{"compound": "Ru(0001)-(1×1)-H with H in all fcc hollows", "system": "Cl atom (bonded to Ru of the surface) of reacted Cl2 (split into 2 × Cl (on Ru)), adsorbed at a surface density of 0.99 × 10¹⁴ per cm²", "method": "r²SCAN+rVV10", "remark": "other products may be lower", "Cl(adsorbate)-Ru(surface) bond distance [Å]": 2.48, "height z (z = 0 at the top heavy atom of the adsorbate-free surface) [Å]": 2.6}